{"formula": "I-42d CuAlSe2(101) on a F-43m InP(110) substrate", "xc": "r2SCAN+rVV10", "interfacial work of separation [J/m²]": 0.868, "shortest nearest-neighbour distance across the interface [angstrom]": 2.16, "interfacial dipole [eV]": 0.114}
{"formula": "InAs/Al0.3125Ga0.6875Sb on AlSb(001)", "xc": "HSE06 with spin–orbit coupling", "conduction band discontinuity ΔE_c (positive if higher in Al0.3125Ga0.6875Sb) [eV]": 1.12, "valence band discontinuity ΔE_v (positive if higher in InAs) [eV]": -0.417, "calculated bandgap of InAs [eV]": 0.175, "calculated bandgap of Al0.3125Ga0.6875Sb [eV]": 0.880}
{"formula": "Ga2AsP(110) with a TiSi overlayer", "xc": "r2SCAN with HSE06 band edges", "remark": "this method failed a lab check: a barrier's change between two contacts on one III–V crystal; this method failed a lab check: a barrier's change between two nitrides or other such compounds on Si or Ge", "n-SBH [eV]": 0.848, "p-SBH [eV]": 0.959}
{"formula": "SiGe(110) with a Rh overlayer", "xc": "r2SCAN", "interfacial energy σ [J/m²]": -4.07}